compound  symmetry  observed  functional  formation energy from the elements [eV per atom]
AgInSeTe  R3m  -  GGA-PBEsol  -0.22
BaZnPb$_2$  I4/mmm  -  MACE-MPA-0 (machine-learned potential)  -0.26
CoRh  Pnma  -  r2SCAN+rVV10  0.01
BaSiF6  Fm-3m  BaSiF6 (R-3m): formation enthalpy -2894 kJ/mol (298 K)  PET-MAD-S 1.6 (machine-learned potential)  -3.77